Simulation summary

HfP2O6F2 (P-3m1) was studied in DFT-r2SCAN, where its electron effective mass m* equals 0.95 m0.